Q: What does HSE06 give for monoclinic ordered Hf0.5Zr0.5O2 (P21)?
A: The calculated band gap is 5.74 eV.

Q: What does r2SCAN give for a tetragonal Fe-Pd compound FePd4(310) slab (I4/m)?
A: The surface energy is 1.72 J/m2.

Task: estimate the r²SCAN+U result for a (101)-oriented surface of tetragonal strontium lanthanum iron oxide (SrLaFeO4) (I4mm).
Answer: surface energy 1.17 J/m2

Task: estimate the the RPA on a second structure type (on r²SCAN's orbitals) result for tetragonal cobalt palladium phosphide (CoPdP) (P4/nmm).
Answer: relative energy of the half-Heusler form by the RPA 255 meV per atom